Computed values

crystal  case  theory  remark  result
hydrogenated amorphous silicon carbide (a-SiC:H, 42 at.% H, Si40C44H60 cell)  reaction Si-H + HF → Si-F + H2 of one molecule with one Si-H bond, mean from a sample of 3 typical bonds  rev-vdW-DF2 on r²SCAN+rVV10 geometries  the same calculation in r2SCAN+rVV10 missed its lab check on reaction energies; the glass is a bond-switching model  overall reaction energy from the separated molecule and glass to the reacted glass and gaseous by-product (negative if exothermic) -1.23 eV
SiCl2* dissociation to SiCl* + Cl* on Si/Rh(111) with 15.9 Si atoms/nm²  simulation cell of 1.01 nm² in the surface plane  RPBE//rev-vdW-DF2  not checked against measurements  reaction energy for separately adsorbed reactants and products 0.22 eV
splitting of surface-bound CH3Cl into surface-bound CH3 and one chlorine adatom on the silicon/titanium-terminated (131) face of C54 TiSi2 (a-axis shortest, c-axis longest)  -  r²SCAN+rVV10//rev-vdW-DF2  not checked against measurements  reaction energy for separately adsorbed reactants and products -1.91 eV
decomposition of adsorbed Al(Me-amd)Cl to adsorbed AlCl and adsorbed Me-amd on Al3Sc(111) terminated by both Al and Sc  Me-amd: N,N'-dimethylacetamidinate  r²SCAN+rVV10//rev-vdW-DF2  this method puts whole depositions too far uphill  reaction energy for separately adsorbed reactants and products 0.12 eV
bare molybdenum(110)  reaction [C4H9S]* + HfCl4 → Cl* + [C4H9S]HfCl3 at a full inhibitor layer of butanethiol (bound by BuSH → C4H9S* + ½ H2; 5.9 per nm²), lateral cell area: 1.54 nm²  optB88-vdW//r²SCAN+rVV10  not checked against measurements  ΔE, separated reactants → separated products 2.59 eV
H-covered Si(001)-2×1, calculated in a cell of four dimers  reaction H* + H* → H2(g) (recombinative desorption) at neighbouring atoms of two dimers in one row (Si-H and Si-H), 1.18 nm² slab cell  RPBE//r²SCAN+rVV10  not checked against measurements  reaction energy to the separated products 2.09 eV; ΔEr to the adsorbed product state, prior to desorption 2.11 eV; desorption energy of the gas-phase product -0.02 eV
bare Ru(0001)  reaction HfCp2Cl2 → C10H9Cl2Hf* + H* (by C-H scission; HfCp2Cl2 = dichlorobis(cyclopentadienyl)hafnium), 1.01 nm² cell  rev-vdW-DF2//r²SCAN+rVV10  not checked against measurements; other bonds change too  reaction energy before product desorption, relative to the separated reactants, with the surface annealed -2.07 eV
reaction CH3C(CH2)C(CH3)CH3* → dmbd* + H* on Al-terminated RuAl(100)  dmbd: 2,3-dimethylbutadiene  rev-vdW-DF2  not checked against measurements  reaction energy for separately adsorbed reactants and products -0.07 eV
amorphous Ta2O5 with 4.7×10¹⁴ OH/cm²  reaction BuPO3H2 → PC4H10O3* + H* (BuPO3H2 = butylphosphonic acid), lateral cell area: 1.27 nm²  r²SCAN+rVV10  not checked against measurements; one patch of a glass that a learned potential made; the slab has a lower form  reaction energy before product desorption, relative to the separated reactants, with the surface annealed -2.57 eV
surface decomposition of SiH2F* to SiH2* + F* on the Si termination of CoSi2(111)  -  rev-vdW-DF2  not checked against measurements  reaction energy for separately adsorbed reactants and products 0.12 eV
CH2C(N)CH2O* → CH2C(CH2)N* + O* on Cu(111)  -  optB88-vdW//rev-vdW-DF2  not checked against measurements  reaction energy for separately adsorbed reactants and products 0.51 eV
amorphous SiO2 surface with a Si-CH3 density of 4.1 nm⁻²  reaction C-H* + RuO4 → C-(RuO4·H)*, lateral cell area: 1.45 nm²  ωB97M-V//r²SCAN+rVV10  not checked against measurements; may include the release of crowding strain; one patch of a glass that a learned potential made; the slab may have a lower form  reaction energy before product desorption, relative to the separated reactants, with the surface annealed -2.30 eV
elementary step Mo(NH3)(PF3)* → Mo(NH2)(PF3)* + H* on β-Mo2N(001) (Mo/N termination)  -  optB88-vdW//rev-vdW-DF2  this method puts whole depositions too far uphill  reaction energy for separately adsorbed reactants and products -1.02 eV
amorphous Si3N4 surface with 4.3 NH2 nm⁻² and 4.3 NH nm⁻²  reaction Ru(C6H6)(chd) → Ru(C6H6)* + chd (Ru(C6H6)(chd) = (benzene)(1,3-cyclohexadiene)ruthenium) at a full inhibitor layer of acetylacetone (enol) (bound by Hacac + NH2* → C5H7O2* + NH3; 3.4 per nm²), less one molecule per cell,, lateral cell area: 1.16 nm²  optB88-vdW//r²SCAN+rVV10  not checked against measurements; a spectator ligand has slipped on or left its metal; its edge-sharing tetrahedra may be unusually reactive; one patch of a glass that a learned potential made; the slab has a lower form  ΔE, separated reactants → separated products 2.64 eV
amorphous HfO2 with 6.7×10¹⁴ OH/cm²  reaction O-H* + Ru(EtCp)2 → O-Ru(EtCp)* + EtCpH (Ru(EtCp)2 = bis(ethylcyclopentadienyl)ruthenium) at a full inhibitor layer of 3-hexyne (bound by hexyne + H* → C6H11*; 2.5 per nm²), lateral cell area: 1.19 nm²  ωB97M-V//r²SCAN+rVV10  not checked against measurements; one patch of a glass that a learned potential made  ΔE, separated reactants → separated products 1.67 eV
the reaction SiCl3CH3* → CH3* + SiCl3* on Si-terminated TiSi(210) (axes b < c < a)  -  RPBE//rev-vdW-DF2  not checked against measurements  reaction energy for separately adsorbed reactants and products 0.09 eV
CH3NC(CH3)(O)NCH3* → CH3NC(CH3)(O)NCH2* + H* on Co(0001)  -  optB88-vdW//rev-vdW-DF2  not checked against measurements  reaction energy for separately adsorbed reactants and products -0.02 eV
the reaction TiNBr2* → TiBr2* + N* on N/Ti-terminated TiN(100)  -  rev-vdW-DF2  this method puts whole depositions too far uphill  reaction energy for separately adsorbed reactants and products 2.73 eV
reaction Mo((CH3)3CN)2(N(CH3)2)2* → Mo(CH3C(CH2)(CH3)N)((CH3)3CN)(N(CH3)2)2* + H* on Si-terminated Mo3Si(110)  -  RPBE//rev-vdW-DF2  this method puts whole depositions too far uphill  reaction energy for separately adsorbed reactants and products 0.35 eV
reaction Ta(NH)* → TaN* + H* on N-terminated ε-TaN(10-11)  -  RPBE//rev-vdW-DF2  this method puts whole depositions too far uphill  reaction energy for separately adsorbed reactants and products -0.78 eV
vitreous Al2SiO5  reaction Al-O + HF → Al-F + H-O of one molecule with one Al-O bond, at one 1.72 Å bond selected for a low transition-state energy, attacked Al coordinated by 4 O, leaving O by 1 Si and 1 Al, Al–O–Si angle 121°  r²SCAN+rVV10  this method missed its lab check on reaction energies; a learned potential made the glass; other bonds change too; the search is unsure in glasses with a metal; the attacked bond doesn't fully break  reaction energy relative to the gas-phase molecule and the pristine glass (negative = exothermic) -1.63 eV
amorphous Al2O3 with 7.2×10¹⁴ OH/cm²  reaction O-H* + SiMe(NMe2)3 → O-SiMe(NMe2)2* + HNMe2 (SiMe(NMe2)3 = tris(dimethylamino)(methyl)silane), lateral cell area: 1.11 nm²  r²SCAN+rVV10  not checked against measurements; one patch of a glass that a learned potential made; the gaseous product is hardly bound there; the slab has a lower form  adsorbed-product state energy with respect to the isolated reactants -0.53 eV
SiF2N(CH3)2* dissociation into N(CH3)2* and SiF2* on the Co/Si-terminated CoSi(100) surface  -  rev-vdW-DF2  not checked against measurements  reaction energy for separately adsorbed reactants and products 0.59 eV
conversion of adsorbed Al(CH3)2Cl and adsorbed CoCl2 into adsorbed Al(CH3)2Cl2 and adsorbed CoCl on Al/Co-terminated CoAl(110)  -  rev-vdW-DF2  this method puts whole depositions too far uphill; a bond is so stretched that an adsorbate may be little more than its pieces; a pose with a barely broken bond is lower; the program warned about an electronic state  reaction energy for separately adsorbed reactants and products -0.66 eV